Simulation summary

amorphous InGaZnO4 of low density (5.24 g/cm³), O atom (of a hydroxyl; neighbours Zn at 1.95 Å (which has 4 O), Zn at 2.07 Å (4 O), In at 2.35 Å (6 O); H at 0.969 Å; 0.97 Å from the defect) at interstitial H (charge +1; as a hydroxyl; nearest metals Zn at 2.4 Å, Zn at 2.5 Å, In at 2.7 Å, Ga at 3.5 Å and In at 3.6 Å), 1 eV broadening, energy scale calibrated to ZnO's measured peak | r2SCAN with half a core hole (remark: such values missed their lab check; a learned potential made the glass) | onset of the O K-edge absorption (where the cross-section reaches 0.25 Mb) 534.12 eV | centroid of the O K-edge absorption (over 528 to 548 eV) 539.95 eV | peak energy of the O K-edge absorption (1st of 3 peaks) 538.4 eV | peak energy of the O K-edge absorption (2nd of 3 peaks) 543.4 eV | peak energy of the O K-edge absorption (3rd of 3 peaks) 546.8 eV